DFT results

With r2SCAN meta-GGA, we obtain for orthorhombic CaHf$_2$O$_5$ (space group Cmcm) (+0.75% biaxial strain in the (001) plane) an electron effective mass of 1.79 m_e.
Calculations on K2MgSnF6 (space group C2/m) with DFT (PBE) yield a volume of 16.2 Å³/atom.
With DFT (PBEsol), we obtain for rhombohedral Sc$_4$Te$_2$Se (space group R$\bar{3}$m) a lattice constant a of 3.824 Å, a lattice constant c of 38.99 Å, a density of 5.187 g/cm³, a mean distance to the nearest neighbour of 2.810 Å, a shortest distance from Sc to its first shell of neighbours of 2.680 Å and a longest distance from Sc to its first shell of neighbours of 3.254 Å.
With rev-vdW-DF2, we obtain for orthorhombic WB$_4$ (space group Immm) (-1.5% biaxial strain in the (001) plane) a density of states within about 0.2 eV of the Fermi level of 0.087 states/eV per atom.
With r²SCAN+rVV10, we obtain for cubic FeCoNi$_2$ (space group Fm$\bar{3}$m) a formation energy of 0.07 eV/atom.
With RPBE, we obtain for cubic CaSO$_4$ (space group F$\bar{4}$3m) (-1% uniaxial strain along [111]) a calculated smallest direct gap of 4.766 eV.
Calculations on orthorhombic KCuAgI$_3$ (space group Pmm2) with PBE+D3 yield a calculated smallest direct gap of 1.337 eV.
Calculations on orthorhombic In$_2$GaPAs$_2$ (space group Imm2) with PET-OMat-S (machine-learned potential) (remark: without LO-TO splitting) yield a highest zone-center phonon of 305 cm-1.
Calculations on TiPtSi (space group F-43m) (-0.8% biaxial strain in the (001) plane) with SevenNet-0 (machine-learned potential) yield an energy relative to the unstrained cell of 0.848 meV/atom and a mean in-plane stress, positive in tension of -0.978 GPa.
Calculations on cubic Nb$_4$N (space group Pm$\bar{3}$m) with BLYP yield a density of states within about 0.2 eV of the Fermi level of 1.097 states/eV per atom.
Calculations on monoclinic HfPtNi$_2$Si$_4$ (space group Pm) with DFT (PBEsol) yield a volume of 14.3 Å³/atom.
With DFT (PBEsol), we obtain for tetragonal MoGe$_2$ (+1% biaxial strain in the (001) plane) a lattice constant a of 3.330 Å, a lattice constant c of 8.152 Å, a density of 8.864 g/cm³, a mean distance to the nearest neighbour of 2.664 Å, a shortest distance from Ge to its first shell of neighbours of 2.646 Å and a longest distance from Ge to its first shell of neighbours of 2.754 Å. Measurements on unstrained MoGe2 (β, I4/mmm) find a = 3.313, c = 8.195 Å (X-ray diffraction). Measurements on unstrained MoGe2 (β, MoSi2 type, I4/mmm) find a density of 8.91 g/cm³ (X-ray).